First-principles data

Task: estimate the transition-state theory on r²SCAN+rVV10 result for tricarbonyl(trimethylenemethane)ruthenium adsorbed on (1̄11) facet of monoclinic HfO₂ bearing 2.3 terminal and 2.3 bridging hydroxyl (OH) groups per square nanometer (surface cell area 1.31 nm²) (remark: not checked against measurements).
Answer: activation energy for molecular desorption from the Arrhenius equation at 250 °C 0.85 eV, log₁₀ of the Arrhenius prefactor for desorption of the intact molecule, in s⁻¹, at 250 °C 17.8, log10 of the molecular desorption rate constant in s⁻¹ at 150 °C 7.7, log10 of the molecular desorption rate constant in s⁻¹ at 250 °C 9.6, log10 of the molecular desorption rate constant in s⁻¹ at 350 °C 10.9 and log10 of the molecular desorption rate constant in s⁻¹ at 450 °C 11.9

Task: estimate the transition-state theory on r²SCAN+rVV10 result for HfCl4 adsorbed on a full inhibitor layer of FC6H4NH2 (bound by FC6H4NH2 → C6H5NF* + ½ H2; 5.4 per nm²), less one molecule per cell, on Cu (111), bare (surface cell area 1.48 nm²) (remark: not checked against measurements; with estimated vibrations).
Answer: activation energy for molecular desorption from the Arrhenius equation at 250 °C 0.42 eV, log₁₀ of the Arrhenius prefactor for desorption of the intact molecule, in s⁻¹, at 250 °C 16.8, log10 of the molecular desorption rate constant in s⁻¹ at 150 °C 11.9 and log10 of the molecular desorption rate constant in s⁻¹ at 250 °C 12.8

Q: What does transition-state theory on optB88-vdW//r²SCAN+rVV10 give for bis(ethylcyclopentadienyl)ruthenium adsorbed on a full inhibitor layer of butanethiol (bound by BuSH + NH2* → C4H9S* + NH3; 3.4 per nm²) on Si(100)-(2×1):NH₂,H (one pair per dimer, NH₂ confined to one side of the dimer row) (surface cell area 1.18 nm²) (remark: not checked against measurements; with estimated vibrations)?
A: The activation energy for molecular desorption from the Arrhenius equation at 250 °C is 0.78 eV, the log10 of the molecular desorption rate constant in s⁻¹ at 150 °C is 8.9, the log10 of the molecular desorption rate constant in s⁻¹ at 250 °C is 10.7 and the log10 of the molecular desorption rate constant in s⁻¹ at 350 °C is 11.9.

Task: estimate the transition-state theory on optB88-vdW//r²SCAN+rVV10 result for ZrCl4 adsorbed on a full inhibitor layer of aniline (bound by aniline → C6H6N* + ½ H2; 4.5 per nm²), less one molecule per cell, on pristine (100) surface of TiN (surface cell area 1.78 nm²) (remark: not checked against measurements; its electronic state is in doubt; with estimated vibrations).
Answer: activation energy for molecular desorption from the Arrhenius equation at 250 °C 1.39 eV, log10 of the molecular desorption rate constant in s⁻¹ at 150 °C 1.7, log10 of the molecular desorption rate constant in s⁻¹ at 250 °C 4.9 and log10 of the molecular desorption rate constant in s⁻¹ at 350 °C 7.0